Calculated properties

| compound | system | functional | remark | result |
|---|---|---|---|---|
| Si(111) with one OH on each top-layer Si atom | recoil ejection of Si from the surface, Si kicked along the outward surface normal, bonded by 4 Si-Si bonds, 2.92 Å beneath the topmost atom, 1.15 nm² supercell, T = 0 K | PBEsol on r2SCAN geometries | the same calculation in r2SCAN missed its lab check on differences between elements' cohesive energies | unrelaxed removal energy of neutral Si (all atoms fixed) 8.94 eV |
| amorphous HfO2 with 6.7 OH per nm², then modified (OH replaced by Br: 6.7 per nm²) | recoil ejection of HfBr3 from the surface, kick along the outward normal to the group HfBr3 as a whole with ligands that it shared with its neighbours, which has 2 Hf-O and 1 Br-Hf bonds to the surface and whose Hf lies 2.07 Å below the highest atom, 1.19 nm² cell at 0 K | HSE06 on r2SCAN geometries | not checked against measurements; a learned potential made the glass | single-point removal energy of neutral HfBr$_3$ with no geometry optimization 8.10 eV |